DFT results

HgSiN2 [R-3m], at 2.5 GPa
functional: DFT (PBE)
enthalpy relative to the I-42d structure: 435.4 meV/atom